DFT results

1. transfer of one hydrogen atom from HCOOH* to the surface, leaving COOH*, on Ru(0001) initially covered with 1.3 EtCp groups/nm², 1.59 nm² cell: harmonic transition-state theory on optB88-vdW//rev-vdW-DF2 (remark: the same calculation in rev-vdW-DF2 missed its lab check on clean surfaces' barriers; any barrier to entering the layer is left out) log10 of the reactive uptake coefficient at 300 °C, excluding site blocking by the layer 0.0
2. the reaction Al(CH3)3* → Al(CH3)2* + CH3* on Mo(110) precovered with 10.7 F per nm², 1.12 nm² cell: harmonic transition-state theory on r2SCAN+rVV10//rev-vdW-DF2 (remark: the same calculation in rev-vdW-DF2 missed its lab check on clean surfaces' barriers; the layer has a lower arrangement that the search missed; the saddle has no imaginary mode on a rigid slab; the layer rearranges into a higher form than its reference, and a lower one may exist; may be too fast, as any rise to the separated fragments isn't counted) log10 of the reactive uptake coefficient at 300 °C, excluding site blocking by the layer 0.0